Calculated properties

Al6P3As2Sb [Cm], neutral Sb-on-Al antisite (site 2 of 6), 72-atom cell, from the pure elements
functional: r²SCAN
formation enthalpy: 2.9 eV

Y3Pt2Ni [P2_1/m, #11], neutral yttrium vacancy (next to 2 Ni and 5 Pt), pure-element reservoirs, 24-atom supercell
functional: r²SCAN
formation enthalpy: 3.8 eV